Formula; Theory; Remark; Work of separation W_sep [J/m2]
nickel antimonide (10-10) deposited on aluminum fluoride (01-12); r²SCAN+rVV10; this method failed a lab check: work of separation; 0.35